Simulation summary

Formula; Symmetry; Case; Theory; Remark; Result
tetragonal rutile tin(IV) oxide; -; Cu_Sn; DD-RSH-CAM; this method missed its lab check; "upper limit of the stable charge-state range 1 e; lowest stable charge state q -2 e"
wurtzite AlN with Lu on 8.33% of the cation sites; -; (0001) film at 0% biaxial strain, one quasi-random Al44Lu4N48 cell; DFT (PBEsol); not checked against measurements; "a-axis lattice constant 3.165 Å; lattice constant c 5.016 Å"
gaseous ethylenediamine; -; "C atom (bonded to 2 H, N and C; one of 2 alike), isolated molecule"; r2SCAN+rVV10; -; "shortest C–H bond length 1.09 Å; maximum C–H bond length 1.10 Å; length of the C–N bond 1.46 Å; length of the C–C bond 1.52 Å"
an SnS-type monolayer of GeSe; -; at -2% biaxial strain, relaxed from a polar start; HSE06 on r2SCAN+rVV10 geometries; not checked against measurements; "2D in-plane polarisation 499 pC/m; Z_eff per metal atom over its polar displacement 5.0 e"
appearance of Cl⁺ from gaseous TiCl3(OH) under electron impact (co-products: TiCl2(OH) + 2 e⁻); -; -; CCSD(T)//ωB97X-D3(BJ); "not checked against measurements; some of this molecule's thresholds have a large triples correction"; thermochemical threshold at 0 K 16.89 eV
bare TiN(100); -; "reaction [C5H4N]* + Ru(chd)(CO)3 → [C5H4N]Ru(chd)(CO)2* + CO (Ru(chd)(CO)3 = tricarbonyl(1,3-cyclohexadiene)ruthenium) at a full inhibitor layer of pyridine (bound by pyridine → C5H4N* + ½ H2; 4.5 per nm²), 1.78 nm² cell"; rev-vdW-DF2//r2SCAN+rVV10; "not checked against measurements; from a constrained structure, not a true saddle; its electronic state is in doubt"; activation barrier from the adsorbed state 6.59 eV
gas-phase ion-pair formation e⁻ + PH2(OEt) → PH2⁻ + OEt⁺ (rearranged) + e⁻; -; -; r2SCAN-D4//ωB97X-D3(BJ); not checked against measurements; thermochemical threshold at 0 K 8.36 eV
diamond-cubic Ge; Fd-3m; As on Ge's site next to B on Ge's site, at the measured lattice, charge 0, atom: As with 1 B at 2.18 Å and 3 Ge at 2.52 Å, part of the defect; r2SCAN ΔSCF; "such values missed their lab check; one k-point can split like atoms by about 0.3 eV"; "As 3d core-level shift with respect to As_Ge in the +1 charge state -0.21 eV; initial-state contribution to the As 3d core-level shift relative to substitutional As on the Ge site in charge state +1 -0.22 eV; As 3d XPS shift due to final-state effects (referenced to arsenic substituting for germanium in the +1 charge state) 0.01 eV"